{"compound": "fairfieldite (Ca2Mn(PO4)2·2H2O)", "method": "r²SCAN+U", "electrons per atom (filled shells, Mn 3d)": 5.2, "band centre from the valence band top (filled shells, Mn 3d) [eV]": -1.99, "electrons per atom (filled shells, H 1s)": 0.4, "band centre from the valence band top (filled shells, H 1s) [eV]": -8.13, "electrons per atom (filled shells, P 3p)": 1.0, "band centre from the valence band top (filled shells, P 3p) [eV]": -5.77}
{"compound": "CaMg6Si2", "space_group": "#123", "method": "r²SCAN", "electrons per atom (filled shells, Si 3p)": 4.0, "band centre from the Fermi level (filled shells, Si 3p) [eV]": -2.76}
{"compound": "V6MoGe", "space_group": "Cmmm", "method": "r²SCAN", "electrons per atom (filled shells, V 3d)": 4.0, "band centre from the Fermi level (filled shells, V 3d) [eV]": -1.51, "electrons per atom (filled shells, Mo 4d)": 5.5, "band centre from the Fermi level (filled shells, Mo 4d) [eV]": -2.40, "electrons per atom (filled shells, Ge 4s)": 1.3, "band centre from the Fermi level (filled shells, Ge 4s) [eV]": -9.82}
{"compound": "Zr3TiSb4", "space_group": "#146", "method": "r²SCAN", "electrons per atom (filled shells, Zr 4d)": 3.2, "band centre from the Fermi level (filled shells, Zr 4d) [eV]": -2.10, "electrons per atom (filled shells, Ti 3d)": 2.9, "band centre from the Fermi level (filled shells, Ti 3d) [eV]": -1.41, "electrons per atom (filled shells, Sb 5s)": 1.6, "band centre from the Fermi level (filled shells, Sb 5s) [eV]": -9.85}